TiN (100), bare, reaction C2H5S* → C2H4 + SH* at a full inhibitor layer of diethyl disulfide (bound by Et2S2 → 2 C2H5S*; 2.8 per nm²), simulation cell cross-section 1.78 nm²
functional: transition-state theory on r²SCAN+rVV10
remark: this method missed its lab check on layers' densities and losses; a lower path may exist; with estimated vibrations
k<sub>B</sub> T² d ln k<sub>fwd</sub>/dT at 250 °C: 1.96 eV
decadic logarithm of the prefactor k<sub>0</sub> (in s⁻¹) for the forward step at 250 °C: 14.4
lg(k<sub>forward</sub>/s⁻¹) at 250 °C: -4.5
log10 of the reverse rate constant in s⁻¹ at 250 °C: 3.7

bare W(110), reaction C7H18NSi* → CH2* + C6H16NSi* at a full inhibitor layer of (diethylamino)trimethylsilane (bound by SiMe3(NEt2) → SiC7H18N* + ½ H2; 2.0 per nm²), 1.48 nm² cell
functional: transition-state theory on optB88-vdW//r²SCAN+rVV10
remark: r2SCAN+rVV10 missed its lab check on layers' densities and losses; with estimated vibrations
k<sub>B</sub> T² d ln k<sub>fwd</sub>/dT at 250 °C: 0.08 eV
lg(k<sub>forward</sub>/s⁻¹) at 250 °C: 11.9
lg(r<sub>f</sub> / s⁻¹) per site, reverse reaction excluded, T = 250 °C: 11.9

clean Ir(111), reaction C4H9S* → C4H8 + SH* at a full inhibitor layer of butanethiol (bound by BuSH → C4H9S* + ½ H2; 5.7 per nm²), simulation cell cross-section 1.59 nm²
functional: transition-state theory on optB88-vdW//r²SCAN+rVV10
remark: r2SCAN+rVV10 missed its lab check on layers' densities and losses; a structure isn't fully relaxed; with estimated vibrations
k<sub>B</sub> T² d ln k<sub>fwd</sub>/dT at 250 °C: 1.48 eV
lg(k<sub>forward</sub>/s⁻¹) at 250 °C: -1.1
log10 of the reverse rate constant in s⁻¹ at 250 °C: 6.0

amorphous HfO<sub>2</sub> film surface with an areal OH density of 6.7/nm², reaction C2H5S2* + H* → ethanedithiol at a full inhibitor layer of 1,2-ethanedithiol (bound by ethanedithiol + OH* → C2H5S2* + H2O; 3.3 per nm²), simulation cell cross-section 1.19 nm²
functional: transition-state theory on rev-vdW-DF2//r²SCAN+rVV10
remark: r2SCAN+rVV10 missed its lab check on layers' densities and losses; one patch of a glass that a learned potential made
k<sub>B</sub> T² d ln k<sub>fwd</sub>/dT at 250 °C: 0.63 eV
lg(k<sub>forward</sub>/s⁻¹) at 250 °C: 7.6
log10 of the reverse rate constant in s⁻¹ at 250 °C: 11.6
activation energy from the local Arrhenius slope for gaseous product desorption at 250 °C: 0.95 eV
log10 of the desorption rate constant of the gaseous product in s⁻¹ at 250 °C: 8.0

clean Ru(0001), reaction C6H15O3Si* → C6H14O3Si + H* at a full inhibitor layer of trimethoxy(propyl)silane (bound by Si(nPr)(OMe)3 → SiC6H15O3* + ½ H2; 1.9 per nm²), simulation cell cross-section 1.57 nm²
functional: transition-state theory on rev-vdW-DF2//r²SCAN+rVV10
remark: r2SCAN+rVV10 missed its lab check on layers' densities and losses
k<sub>B</sub> T² d ln k<sub>fwd</sub>/dT at 250 °C: 0.56 eV
lg(k<sub>forward</sub>/s⁻¹) at 250 °C: 7.9
log10 of the reverse rate constant in s⁻¹ at 250 °C: 6.2
activation energy from the local Arrhenius slope for gaseous product desorption at 250 °C: 1.71 eV
log10 of the desorption rate constant of the gaseous product in s⁻¹ at 250 °C: 5.2

amorphous SiO<sub>2</sub> film surface with an areal OH density of 4.1/nm², reaction C6H6O3P* + H* → PhPO3H2 at a full inhibitor layer of phenylphosphonic acid (bound by PhPO3H2 + OH* → PC6H6O3* + H2O; 3.4 per nm²), simulation cell cross-section 1.45 nm²
functional: transition-state theory on HSE06-D3(BJ)//r²SCAN+rVV10
remark: r2SCAN+rVV10 missed its lab check on layers' densities and losses; one patch of a glass that a learned potential made; the saddle may be that of another motion; the slab has a lower form
k<sub>B</sub> T² d ln k<sub>fwd</sub>/dT at 250 °C: 2.54 eV
lg(k<sub>forward</sub>/s⁻¹) at 250 °C: -9.5
log10 of the reverse rate constant in s⁻¹ at 250 °C: 10.8

clean Cu(111), reaction 2 PC8H18O3* → PC8H18O2* + PC8H17O3* + HO* at a full inhibitor layer of octylphosphonic acid (bound by OctPO3H2 → PC8H18O3* + ½ H2; 5.4 per nm²), simulation cell cross-section 1.48 nm²
functional: transition-state theory on r²SCAN+rVV10
remark: this method missed its lab check on layers' densities and losses; a lower path may exist; other bonds change too; with estimated vibrations
k<sub>B</sub> T² d ln k<sub>fwd</sub>/dT at 250 °C: 2.59 eV
decadic logarithm of the prefactor k<sub>0</sub> (in s⁻¹) for the forward step at 250 °C: 13.4
lg(k<sub>forward</sub>/s⁻¹) at 250 °C: -11.5
lg(r<sub>f</sub> / s⁻¹) per site, reverse reaction excluded, T = 250 °C: -11.5

clean CoSi<sub>2</sub>(111) terminated by a Si-Co-Si trilayer, reaction C5H14NSi* → CH3* + C4H11NSi* at a full inhibitor layer of (dimethylamino)trimethylsilane (bound by SiMe3(NMe2) → SiC5H14N* + H*; 2.7 per nm²), simulation cell cross-section 1.10 nm²
functional: transition-state theory on rev-vdW-DF2//r²SCAN+rVV10
remark: r2SCAN+rVV10 missed its lab check on layers' densities and losses; with estimated vibrations
k<sub>B</sub> T² d ln k<sub>fwd</sub>/dT at 250 °C: 2.45 eV
lg(k<sub>forward</sub>/s⁻¹) at 250 °C: -10.7

bare C54-TiSi2(001), reaction C4H9S* → C4H8 + SH* at a full inhibitor layer of butanethiol (bound by BuSH → C4H9S* + H*; 5.1 per nm²), 1.57 nm² cell
functional: transition-state theory on r²SCAN+rVV10
remark: this method missed its lab check on layers' densities and losses; the slab has a lower form; with estimated vibrations
k<sub>B</sub> T² d ln k<sub>fwd</sub>/dT at 250 °C: 1.62 eV
decadic logarithm of the prefactor k<sub>0</sub> (in s⁻¹) for the forward step at 250 °C: 13.7
lg(k<sub>forward</sub>/s⁻¹) at 250 °C: -1.9
log10 of the reverse rate constant in s⁻¹ at 250 °C: 7.3
activation energy from the local Arrhenius slope for gaseous product desorption at 250 °C: 0.47 eV
log10 of the product desorption prefactor in s⁻¹ (250 °C): 17.0

wurtzite CoO(0001) with 5.7 bridging OH per nm² (a model of cobalt's native oxide), reaction C6H11O* + H* → C6H12O at a full inhibitor layer of 3-hexyne (bound by hexyne + H* → C6H11*; 2.8 per nm²), 1.40 nm² cell
functional: transition-state theory on rev-vdW-DF2//r²SCAN+rVV10
remark: r2SCAN+rVV10 missed its lab check on layers' densities and losses; the saddle may be that of another motion; this method nearly closes the oxide's gap
k<sub>B</sub> T² d ln k<sub>fwd</sub>/dT at 250 °C: 1.49 eV
lg(k<sub>forward</sub>/s⁻¹) at 250 °C: -0.7
log10 of the reverse rate constant in s⁻¹ at 250 °C: 11.3